First-principles data

crystal & space group & case & theory & result \\
\hline
BaPb$_{2}$F$_{6}$ & P3, trigonal & - & the Bethe-Salpeter equation (on r2SCAN's bands) & binding energy of the lowest singlet exciton by the Bethe-Salpeter equation 0.999 eV; height of the first bright exciton above the lowest singlet 0.000 meV; separation of the lowest singlet from the first that isn't dark 0.000 meV; total oscillator strength of the first bright exciton 1.78 per nm³; best-polarised oscillator strength of the first bright exciton 5.3 per nm³; height of the lowest singlet exciton above the lowest triplet 580.1 meV \\
potassium fluoroboratoberyllate & R32, rhombohedral & gap: G0W0 & the Bethe-Salpeter equation (on r2SCAN's bands) & binding energy of the lowest singlet exciton by the Bethe-Salpeter equation 1.422 eV; height of the lowest singlet exciton above the lowest triplet 751.9 meV \\
K2MoO4 & Fd-3m & gap: HSE06 & the Bethe-Salpeter equation (on r2SCAN's bands) & binding energy of the lowest singlet exciton by the Bethe-Salpeter equation 3.171 eV; height of the first bright exciton above the lowest singlet 303 meV; total oscillator strength of the first bright exciton 0.65 per nm³; best-polarised oscillator strength of the first bright exciton 0.6 per nm³; height of the lowest singlet exciton above the lowest triplet 488.4 meV \\
ideal beta-cristobalite beryllium difluoride & - & - & the Bethe-Salpeter equation (on r2SCAN's bands) & binding energy of the lowest singlet exciton by the Bethe-Salpeter equation 2.504 eV; height of the first bright exciton above the lowest singlet 904 meV \\
orthorhombic potassium tetrathioantimonate & - & gap: HSE06 & the Bethe-Salpeter equation (on r2SCAN's bands) & binding energy of the lowest singlet exciton by the Bethe-Salpeter equation 1.177 eV; height of the first bright exciton above the lowest singlet 519 meV; separation of the lowest singlet from the first that isn't dark 513 meV; total oscillator strength of the first bright exciton 0.32 per nm³; best-polarised oscillator strength of the first bright exciton 1.0 per nm³; height of the lowest singlet exciton above the lowest triplet 322.0 meV \\
boric oxide & P3$_{2}$, trigonal & - & the Bethe-Salpeter equation (on r2SCAN's bands) & binding energy of the lowest singlet exciton by the Bethe-Salpeter equation 1.101 eV; height of the first bright exciton above the lowest singlet 11 meV; separation of the lowest singlet from the first that isn't dark 0.000 meV; total oscillator strength of the first bright exciton 0.92 per nm³; best-polarised oscillator strength of the first bright exciton 1.4 per nm³; height of the lowest singlet exciton above the lowest triplet 211.6 meV \\
RaWO$_{4}$ & I4$_{1}$/a, tetragonal & gap: HSE06 & the Bethe-Salpeter equation (on r2SCAN's bands) & binding energy of the lowest singlet exciton by the Bethe-Salpeter equation 2.275 eV; height of the first bright exciton above the lowest singlet 375 meV; total oscillator strength of the first bright exciton 0.44 per nm³; height of the lowest singlet exciton above the lowest triplet 337.8 meV \\
Cs$_{3}$TaS$_{4}$ & Pnma, orthorhombic & - & the Bethe-Salpeter equation (on r2SCAN's bands) & binding energy of the lowest singlet exciton by the Bethe-Salpeter equation 1.446 eV; height of the first bright exciton above the lowest singlet 255 meV; separation of the lowest singlet from the first that isn't dark 255 meV; total oscillator strength of the first bright exciton 0.29 per nm³; best-polarised oscillator strength of the first bright exciton 0.9 per nm³; height of the lowest singlet exciton above the lowest triplet 269.9 meV \\
Ba$_{2}$NCl & R-3m, rhombohedral & - & the Bethe-Salpeter equation (on r2SCAN's bands) & binding energy of the lowest singlet exciton by the Bethe-Salpeter equation 0.354 eV; height of the first bright exciton above the lowest singlet 268 meV; separation of the lowest singlet from the first that isn't dark 0.000 meV; height of the lowest singlet exciton above the lowest triplet 59.1 meV \\
Sr$_{3}$BiO$_{3}$I$_{3}$ & P2$_{1}$/m, monoclinic & gap: HSE06 & the Bethe-Salpeter equation (on r2SCAN's bands) & binding energy of the lowest singlet exciton by the Bethe-Salpeter equation 0.891 eV; height of the first bright exciton above the lowest singlet 6 meV; total oscillator strength of the first bright exciton 1.12 per nm³; best-polarised oscillator strength of the first bright exciton 3.4 per nm³; height of the lowest singlet exciton above the lowest triplet 548.2 meV \\
LiScSi$_{2}$O$_{6}$ clinopyroxene & C2/c, monoclinic & - & the Bethe-Salpeter equation (on r2SCAN's bands) & binding energy of the lowest singlet exciton by the Bethe-Salpeter equation 1.912 eV; height of the first bright exciton above the lowest singlet 395 meV; separation of the lowest singlet from the first that isn't dark 9 meV; total oscillator strength of the first bright exciton 0.24 per nm³; best-polarised oscillator strength of the first bright exciton 0.7 per nm³; height of the lowest singlet exciton above the lowest triplet 71.2 meV \\
BeCO$_{3}$·H$_{2}$O & Cc, monoclinic & - & the Bethe-Salpeter equation (on r2SCAN's bands) & binding energy of the lowest singlet exciton by the Bethe-Salpeter equation 3.535 eV; height of the first bright exciton above the lowest singlet 1278 meV; total oscillator strength of the first bright exciton 0.10 per nm³; best-polarised oscillator strength of the first bright exciton 0.3 per nm³; height of the lowest singlet exciton above the lowest triplet 373.3 meV \\
indium thiobromide & P2$_{1}$/c, monoclinic & - & the Bethe-Salpeter equation (on r2SCAN's bands) & binding energy of the lowest singlet exciton by the Bethe-Salpeter equation 0.306 eV \\
MgAl2O(BO3)2 & R-3c & - & the Bethe-Salpeter equation (on r2SCAN's bands) & binding energy of the lowest singlet exciton by the Bethe-Salpeter equation 1.360 eV; height of the first bright exciton above the lowest singlet 0.000 meV; separation of the lowest singlet from the first that isn't dark 0.000 meV; total oscillator strength of the first bright exciton 1.27 per nm³; best-polarised oscillator strength of the first bright exciton 1.9 per nm³; height of the lowest singlet exciton above the lowest triplet 273.8 meV \\
Li$_{4}$H$_{2}$B$_{4}$O$_{9}$ & C2, monoclinic & gap: G0W0 & the Bethe-Salpeter equation (on r2SCAN's bands) & binding energy of the lowest singlet exciton by the Bethe-Salpeter equation 1.176 eV; height of the first bright exciton above the lowest singlet 0.000 meV; total oscillator strength of the first bright exciton 0.66 per nm³; best-polarised oscillator strength of the first bright exciton 2.0 per nm³; height of the lowest singlet exciton above the lowest triplet 348.4 meV \\
trisodium orthovanadate & Pmn2$_{1}$, orthorhombic & gap: HSE06 & the Bethe-Salpeter equation (on r2SCAN's bands) & binding energy of the lowest singlet exciton by the Bethe-Salpeter equation 3.403 eV; height of the first bright exciton above the lowest singlet 360 meV; total oscillator strength of the first bright exciton 0.23 per nm³; best-polarised oscillator strength of the first bright exciton 0.7 per nm³; height of the lowest singlet exciton above the lowest triplet 341.3 meV \\
Li3TaS4 & P-43m & - & the Bethe-Salpeter equation (on r2SCAN's bands) & binding energy of the lowest singlet exciton by the Bethe-Salpeter equation 2.107 eV; height of the first bright exciton above the lowest singlet 305 meV; total oscillator strength of the first bright exciton 0.70 per nm³; best-polarised oscillator strength of the first bright exciton 0.7 per nm³; height of the lowest singlet exciton above the lowest triplet 347.3 meV \\
SrGe(BO3)2 & P21/c & - & the Bethe-Salpeter equation (on r2SCAN's bands) & binding energy of the lowest singlet exciton by the Bethe-Salpeter equation 1.291 eV; height of the first bright exciton above the lowest singlet 86 meV; separation of the lowest singlet from the first that isn't dark 8 meV; total oscillator strength of the first bright exciton 0.14 per nm³; best-polarised oscillator strength of the first bright exciton 0.4 per nm³; height of the lowest singlet exciton above the lowest triplet 166.2 meV \\
ZnAl3TiN5 & P63mc & gap: HSE06 & the Bethe-Salpeter equation (on r2SCAN's bands) & binding energy of the lowest singlet exciton by the Bethe-Salpeter equation 0.219 eV; height of the first bright exciton above the lowest singlet 11 meV; total oscillator strength of the first bright exciton 1.16 per nm³; best-polarised oscillator strength of the first bright exciton 1.7 per nm³; height of the lowest singlet exciton above the lowest triplet 3.6 meV \\
NaOCN & Pmn21 & - & the Bethe-Salpeter equation (on r2SCAN's bands) & binding energy of the lowest singlet exciton by the Bethe-Salpeter equation 2.412 eV; height of the first bright exciton above the lowest singlet 622 meV; total oscillator strength of the first bright exciton 0.25 per nm³; best-polarised oscillator strength of the first bright exciton 0.7 per nm³; height of the lowest singlet exciton above the lowest triplet 1076.7 meV \\
Sc2(BO3)F3 & R32 & - & the Bethe-Salpeter equation (on r2SCAN's bands) & binding energy of the lowest singlet exciton by the Bethe-Salpeter equation 1.756 eV; height of the lowest singlet exciton above the lowest triplet 146.4 meV \\
sulvanite Cu3NbSe4 & P-43m & - & the Bethe-Salpeter equation (on r2SCAN's bands) & binding energy of the lowest singlet exciton by the Bethe-Salpeter equation 0.367 eV; height of the lowest singlet exciton above the lowest triplet 137.6 meV \\
H-lanthanum orthoborate & P2$_{1}$/m, monoclinic & gap: HSE06 & the Bethe-Salpeter equation (on r2SCAN's bands) & binding energy of the lowest singlet exciton by the Bethe-Salpeter equation 1.094 eV; height of the first bright exciton above the lowest singlet 253 meV; total oscillator strength of the first bright exciton 0.29 per nm³; best-polarised oscillator strength of the first bright exciton 0.9 per nm³; height of the lowest singlet exciton above the lowest triplet 27.4 meV \\
CsTl2LaF6 & P-3m1 & - & the Bethe-Salpeter equation (on r2SCAN's bands) & binding energy of the lowest singlet exciton by the Bethe-Salpeter equation 1.119 eV; height of the first bright exciton above the lowest singlet 0.000 meV; total oscillator strength of the first bright exciton 5.80 per nm³; best-polarised oscillator strength of the first bright exciton 8.7 per nm³ \\
Na$_{2}$CuTaSe$_{4}$ & P-42m, tetragonal & - & the Bethe-Salpeter equation (on r2SCAN's bands) & binding energy of the lowest singlet exciton by the Bethe-Salpeter equation 1.286 eV; height of the first bright exciton above the lowest singlet 308 meV; total oscillator strength of the first bright exciton 0.11 per nm³; best-polarised oscillator strength of the first bright exciton 0.2 per nm³; height of the lowest singlet exciton above the lowest triplet 210.1 meV \\